DFT results

1. SrCa6Mg5 (Cmmm): r²SCAN shear modulus μ 11.3 GPa, modulus of elasticity in tension 29.0 GPa, Poisson's ratio ν 0.29, volumetric mass density 1.84 g/cm³, B 22.7 GPa, A$_{U}$ 6.4
2. La$_{2}$CSe (R$\bar{3}$m, No. 166): r²SCAN shear modulus μ 46.5 GPa, modulus of elasticity in tension 118 GPa, Poisson's ratio ν 0.26, volumetric mass density 6.15 g/cm³, B 83.3 GPa, A$_{U}$ 0.36
3. tantalum vanadium molybdenum boride TaVMo$_{2}$B$_{4}$ (Amm2, No. 38): r²SCAN shear modulus μ 215 GPa, modulus of elasticity in tension 524 GPa, Poisson's ratio ν 0.22, volumetric mass density 9.48 g/cm³, B 308 GPa, A$_{U}$ 0.08
4. ullmannite-type PdSbSe: r²SCAN shear modulus μ 35.2 GPa, modulus of elasticity in tension 93.6 GPa, Poisson's ratio ν 0.33, volumetric mass density 7.82 g/cm³, B 91.4 GPa, A$_{U}$ 0.17 [expt.: density 8.09 g/cm³ (milotaite, calculated from X-ray cell)]
5. C$_{12}$H$_{13}$N$_{3}$O$_{3}$ (P$\bar{1}$, No. 2): r²SCAN+rVV10 shear modulus μ 5.4 GPa, modulus of elasticity in tension 14.6 GPa, Poisson's ratio ν 0.35, volumetric mass density 1.51 g/cm³, B 13.5 GPa, A$_{U}$ 7.1
6. MgHfZn6 (Amm2): r²SCAN shear modulus μ 45.5 GPa, modulus of elasticity in tension 117 GPa, Poisson's ratio ν 0.29, volumetric mass density 7.84 g/cm³, B 92.6 GPa, A$_{U}$ 0.85
7. intermetallic Hf$_{3}$Mn$_{2}$Ga (P4/mmm, No. 123): r²SCAN shear modulus μ 73.6 GPa, modulus of elasticity in tension 190 GPa, Poisson's ratio ν 0.29, volumetric mass density 12 g/cm³, B 151 GPa, A$_{U}$ 0.08
8. intermetallic Ca$_{3}$LaIn$_{4}$ (R$\bar{3}$m, No. 166): r²SCAN shear modulus μ 21.1 GPa, modulus of elasticity in tension 54.3 GPa, Poisson's ratio ν 0.28, volumetric mass density 5.13 g/cm³, B 41.6 GPa, A$_{U}$ 3.5